DFT results

Sc2AlSi2 in P4/mbm; DFT-r2SCAN; E$_{form}$ -0.74 eV atom⁻¹
Fe<sub>2</sub>Si<sub>2</sub>Tb in I4/mmm, no. 139; DFT-PBEsol; E$_{form}$ -0.74 eV atom⁻¹